First-principles data

## non-crystalline InGaZnO4, In atom (bonded to 5 O; 3.17 Å from the defect) at an O vacancy (charge 0; the missing O was bonded to 2 In, 1 Ga and 1 Zn; nearest metals In at 2.0 Å, In at 2.1 Å, Ga at 2.4 Å, Zn at 2.4 Å and In at 3.2 Å)
HSE06 on r²SCAN geometries results
remark: such values missed their lab check, which had only other elements; a learned potential made the glass
¹¹⁵In quadrupolar coupling constant C_Q: -231 MHz

## ionizing collision of an electron with a free ZnCl(OCH2CF3) molecule producing Zn(OCH2CF3) + Cl⁺ + 2e
ωB97M-V//ωB97X-D3(BJ) results
remark: not checked against measurements
thermochemical reaction threshold ΔE(0 K): 17.46 eV